## Bi4Te5S [Cm]
rev-vdW-DF2 results
density ρ: 7.46 g cm⁻³
energy above the lowest-energy combination of other phases: 27 meV per atom